GGA-PBEsol run on Zn₂MgS₃ (space group P3m1), +1% (0001) biaxial strain, out-of-plane dimension fixed finished: calculated energy gap = 2.2 eV
GGA-PBEsol run on GaIrCaSi (space group R3m) finished: heat of formation = -0.6 eV/atom
HSE run on CaZn2Al2 (space group Fmmm) finished: volume = 20 Å³/atom
r2SCAN+D3(BJ)-ATM run on KCN (space group Pmmn) finished: softest optical mode frequency at q = 0 (negative if unstable) = 54.96 cm⁻¹, relative permittivity ε_r (electronic contribution, averaged over directions) = 2.043, direction-averaged n(0) = 1.429; vs measured: KCN (Fm-3m): refractive index 1.41 (single crystal, at 589 nm, 298 K)
r2SCAN+D3(BJ)-ATM run on Al₂ScLuO₆ (space group R3) finished: volume = 10 Å³/atom
AM05 run on Zn₄MgTe₂Se₃ (space group P1) (remark: doubtful: it includes the strain energy of another functional's geometry) finished: heat of formation = -0.6 eV/atom
GGA-PBEsol run on Sc₃RbK₂Se₆ (space group Cm) finished: volume = 26 Å³/atom
DFT-LDA run on BiK₂OF₅ (space group I4mm) finished: volume = 17 Å³/atom
PET-MAD-S 1.6+D3(BJ) (machine-learned potential) run on ZrRb₂Cl₆ (space group R3̄), (112̄0) biaxial strain, ε = +3.6% finished: softest optical mode frequency at q = 0 (negative if unstable) = 14.58 cm⁻¹
optPBE-vdW run on W₂Nb₂CN₃ (space group P3m1) (remark: doubtful: it includes the strain energy of another functional's geometry) finished: heat of formation = -0.7 eV/atom
r2SCAN+D3(BJ) run on Sc₂RbCl₇ (space group Cmmm), (001) biaxial strain, ε = +3% finished: volume = 27 Å³/atom
GGA-PBEsol run on Pt₁₀PrLa (space group Immm) finished: mean bond length at the La site for 18-fold coordination = 3.339 angstrom
MACE-MPA-0+D3(BJ) (machine-learned potential) run on LuScGe2O7 (space group C2) finished: heat of formation = -2.8 eV/atom
GGA-PBEsol run on Y₄BNS₂ (space group P2/m) finished: mean density of states in a window of roughly ±0.2 eV centred on E_F = 0.215 states/eV per atom, polycrystalline shear modulus in the Voigt-Reuss-Hill approximation = 72.51 GPa, isotropic Young's modulus in the Voigt–Reuss–Hill (VRH) scheme = 177.7 GPa, VRH Poisson's ratio = 0.225, polycrystalline longitudinal sound velocity = 6.383 km s⁻¹, speed of sound (shear waves, polycrystal) = 3.802 km s⁻¹
GGA-PBEsol run on Sc6YN7 (space group I4/mmm) finished: heat of formation = -2.0 eV/atom
r²SCAN run on TaTlBa₂O₆ (space group Fm3̄m) finished: mass density = 8.379 g cm⁻³, average nearest-neighbor distance = 2.208 angstrom, unit-cell parameter a = 8.431 angstrom, average distance from the Tl site to its 6 nearest neighbors = 2.233 angstrom; vs measured: a = 8.42 Å (ordered perovskite)
r2SCAN+D3(BJ) run on MgRb₂CsBr₅ (space group Immm), (100) biaxial strain, ε = -0.75% (remark: without LO-TO splitting) finished: highest Γ-point phonon frequency = 237 cm⁻¹
GGA-PBEsol run on TiMgF₆ (space group C2/m) finished: mass density = 2.708 g cm⁻³, average nearest-neighbor distance = 1.881 angstrom, lattice constant b = 5.448 angstrom, conventional unit-cell parameter β = 125.3 °, average distance from the Mg site to its 6 nearest neighbors = 1.986 angstrom
r2SCAN+SOC run on Al₅P₂As₂Bi (space group R3m), (0001) biaxial strain, ε = -0.5% finished: mean density of states in a window of roughly ±0.2 eV centred on E_F = 0.068 states/eV per atom
r²SCAN run on MgK₂GeSe₄ (space group I4̄2m) finished: softest optical mode frequency at q = 0 (negative if unstable) = 78.77 cm⁻¹, relative permittivity ε_r (electronic contribution, averaged over directions) = 4.681, direction-averaged n(0) = 2.163, birefringence (n_e − n_o) = 0.163
r²SCAN run on GaIrTaLi (space group F4̄3m), constrained to the LiTaIrAl lattice finished: calculated energy gap = 1.1 eV
HSE run on Si₃Te₄ (space group R3̄m) (remark: doubtful: it includes the strain energy of another functional's geometry) finished: heat of formation = 0.1 eV/atom
DFT-LDA run on wurtzite CdS (space group P63mc) finished: calculated energy gap = 0.8 eV; vs measured: band gap 2.45 eV (wurtzite)
GGA-PBEsol run on ordered SrSe₀.₂₅S₀.₇₅ (space group Cmmm) (remark: doubtful) finished: CBM effective mass = 0.39 m_0